First-principles data

KRbCd$_2$Ir$_2$Cl$_{12}$ (C2) by HSE06 → mean separation ⟨d⟩ between rubidium and its 6 closest neighbors 3.267 Å, mean separation ⟨d⟩ between potassium and its 6 closest neighbors 3.242 Å